First-principles data

compound; space group; system; theory; cell parameter a [Å]; unit-cell parameter b [Å]; cell length c [Å]; density [g/cm³]; mean nearest-neighbour (NN) spacing [Å]; minimum first-shell coordination distance d_min of Ni [Å]
orthorhombic CoPtNi; Imm2, No. 44; uniaxially strained by +0.75% along [100]; DFT (PBEsol); 2.641; 3.559; 7.751; 14.25; 2.531; 2.528